Calculated properties

| formula | space group | case | theory | remark | result |
|---|---|---|---|---|---|
| Ga2O4Sr | P2_1, no. 4 | Sr_Ga defect, site at 0.27 0.34 0.2, multiplicity 2, Wyckoff letter a | r2SCAN with HSE06 band edges | further charges may be stable | (0/−1) level relative to the valence band maximum 2.08 eV; (0/−1) level's depth below the conduction band minimum 2.73 eV |
| Al4SiO8 | C2/m | interstitial O | HSE06 hybrid DFT | - | (+1/0) level relative to the valence band maximum 1.11 eV; (+1/0) level's depth below the conduction band minimum 5.52 eV; (0/−2) level relative to the valence band maximum 2.45 eV; (0/−2) level's depth below the conduction band minimum 4.18 eV |
| AgAlTeSe | I212121 | F on Te's site | r2SCAN+rVV10 with HSE06 band edges | - | (+1/−1) level relative to the valence band maximum 1.30 eV; (+1/−1) level's depth below the conduction band minimum 0.76 eV |
| As3PSi2Zn2 | C2, no. 5 | Nb_Si defect | r2SCAN with HSE06 band edges | - | (+1/0) level relative to the valence band maximum 0.52 eV; (+1/0) level's depth below the conduction band minimum 1.27 eV; (0/−1) level relative to the valence band maximum 1.25 eV; (0/−1) level's depth below the conduction band minimum 0.54 eV |
| beta-Ga2O3 | - | Be_Ga–Cl_O pair | HSE06 hybrid DFT | - | (+2/+1) level relative to the valence band maximum 0.34 eV; (+2/+1) level's depth below the conduction band minimum 3.84 eV; (+1/0) level relative to the valence band maximum 0.56 eV; (+1/0) level's depth below the conduction band minimum 3.63 eV |
| RbGaCr2O8 | C2/m | O vacancy | HSE06 hybrid DFT | further charges may be stable | (+2/+1) level relative to the valence band maximum 1.81 eV; (+2/+1) level's depth below the conduction band minimum 1.95 eV; (+1/0) level relative to the valence band maximum 3.70 eV; (+1/0) level's depth below the conduction band minimum 0.07 eV |
| luzonite-type Ga3InP4 | - | C_P defect | HSE06 hybrid DFT | - | (0/−1) level relative to the valence band maximum 0.06 eV; (0/−1) level's depth below the conduction band minimum 1.99 eV |
| rhombohedral AlF3 | - | Fe_i defect | HSE06 hybrid DFT | - | (−1/−3) level relative to the valence band maximum 10.39 eV; (−1/−3) level's depth below the conduction band minimum 0.13 eV |
| Bi3LaSe6 | P2_1/m, no. 11 | Se_Bi defect, reduced coordinates (0.97, 0.25, 0.69), position 2e | HSE06 hybrid DFT | further charges may be stable | (+1/−1) level relative to the valence band maximum 0.77 eV; (+1/−1) level's depth below the conduction band minimum 0.81 eV |
| 2H-S2W | - | Al_i defect | HSE06 hybrid DFT | further charges may be stable | (+3/+2) level relative to the valence band maximum 0.06 eV; (+3/+2) level's depth below the conduction band minimum 1.53 eV; (+2/+1) level relative to the valence band maximum 0.40 eV; (+2/+1) level's depth below the conduction band minimum 1.19 eV; (+1/0) level relative to the valence band maximum 1.51 eV; (+1/0) level's depth below the conduction band minimum 0.08 eV |
| wurtzite AlN | P63mc | Mg on Al's site next to a vacancy of Al | r2SCAN meta-GGA | Mg_Al–v_Al(+2) can rearrange into a lower defect; the host may rearrange around Mg_Al–v_Al(+2); Mg_Al–v_Al can rearrange into a lower defect | (+2/0) level relative to the valence band maximum -0.41 eV |
| 4H-SiC | P63mc | As on Si's site next to Si on C's site | HSE06 hybrid DFT | As_Si–Si_C(+1) can rearrange into a lower defect; As_Si–Si_C can rearrange into a lower defect | (+1/−1) level relative to the valence band maximum 3.12 eV; (+1/−1) level's depth below the conduction band minimum 0.02 eV |